Computed values

formula	functional	remark	dielectric layer mass density [g/cm3]	electronic contribution to the insulator's dielectric constant
a-Al2O3/GaN heterojunction	r²SCAN	a learned potential made the glass	3.015	2.713
a-Al0.8Si0.2O1.6/Si3Ge heterojunction	r²SCAN	a learned potential made the glass; this method failed its lab check	2.727	2.516
a-Sc0.8La0.2O1.5/GaN heterojunction	r²SCAN	a learned potential made the glass	4.271	4.143
a-Sc0.8Al0.2O1.5/Si heterojunction	r²SCAN	a learned potential made the glass; this method failed its lab check	3.555	3.908
a-Ti0.8B0.2O1.9/GaN heterojunction	r²SCAN	a learned potential made the glass	2.844	3.871
amorphous Al2O3 on monolayer WS2	r²SCAN	a learned potential made the glass; this method failed its lab check	3.015	2.713
a-BaO/GaP heterojunction	r²SCAN	a learned potential made the glass; this method failed its lab check	5.281	3.736
a-Ti0.7Al0.3O1.85/Si heterojunction	r²SCAN	a learned potential made the glass; this method failed its lab check	3.023	3.773
a-Ti0.7Hf0.3O2/4H-SiC heterojunction	r²SCAN	a learned potential made the glass	4.977	4.516
a-Sc0.9Ba0.1O1.45/GaN heterojunction	r²SCAN	a learned potential made the glass	3.910	4.057
a-Al0.7Si0.3O0.37N0.86/4H-SiC heterojunction	r²SCAN	a learned potential made the glass	2.993	3.777
a-AlO0.33N0.78/1L WSe2 heterojunction	r²SCAN	a learned potential made the glass; this method failed its lab check	3.034	3.930
a-Al0.9Er0.1O1.5/GaN heterojunction	r²SCAN	a learned potential made the glass	3.736	2.818
a-Sc0.7Hf0.3O1.65/Si heterojunction	r²SCAN	a learned potential made the glass; this method failed its lab check	5.590	4.189
a-Ba0.6Ca0.4O/GaN heterojunction	r²SCAN	a learned potential made the glass	4.519	3.579
a-CaO/Si3Ge heterojunction	r²SCAN	a learned potential made the glass; this method failed its lab check	2.974	3.377